crystal	space group	case	theory	result	experimental value
CaLaCrMoO6	Pc	-	r²SCAN	largest atomic moment 2.25 μB; magnetisation 0.10 T; lead of parallel spins over the best other order -93 meV per magnetic atom	-
ZnTe	P6422	(10-13) surface	r2SCAN+rVV10	surface energy 0.5 J/m2	ZnTe (F-43m): surface energy = 0.56 J/m² ((110) face, fracture energy, fracture experiments)
Ca3GaO	Pm-3m	(100) surface	RPBE	adsorption energy of N by RPBE -1.12 eV	-
Na2CuO2	Immm	neutral vacancy on the O sublattice, O-rich	r²SCAN	formation energy 3.3 eV	-
Ag3InF6	P2_1/c	(0 1 0)-oriented surface	r²SCAN	surface energy 0.4 J/m2	-
Zr3Al3C5	P6_3/mmc	B interstitial	r²SCAN	binding energy of one added B atom -3.34 eV; volume that one added B atom takes up 7.8 Å³; change of the cell's net moment with one B atom added 0.00 μB	-
Pb7SnTe8	Fm-3m	-	r2SCAN+rVV10	shear modulus 28 GPa; Young's modulus 70 GPa	-
YNiRh2B	P4/mmm	(2 1 1)-oriented surface, no spin	r²SCAN	work function 3.9 eV	-
BiAl2Se4	P4/nnc	(110) surface	r²SCAN	surface energy 0.3 J/m2	-
CuBe2GaSe4	I-42m	(1 0 2)-oriented surface	r2SCAN+rVV10	ionization potential 5.2 eV	-
Mn2VAl	Fm-3m	(1 1 0)-oriented surface	r²SCAN	work function 4.5 eV	-
Mn6Fe7	R-3m	-	r²SCAN	formation energy 0.0 eV/atom	-
CaMg26Se27	Fm-3m	-	r2SCANh	volume 21 Å³/atom	-
ScAl2CON	P6_3mc	-	r²SCAN	shear modulus 133 GPa; Young's modulus 325 GPa	-
La2ZnSnO6	P21/c	-	r²SCAN	density 7.05 g/cm³; energy above competing phases 19 meV/atom; cohesive energy 5.74 eV/atom	-
SrCdO2	Pnma	-	r²SCAN	magnetic moment 0.0 μB/atom	-